Calculations on WAl$_{8}$ (I4/mmm, #139) (under biaxial strain of -1% in the (001) plane) with PET-OMat-S (machine-learned potential) yield a volume of 15.8 Å³ per atom.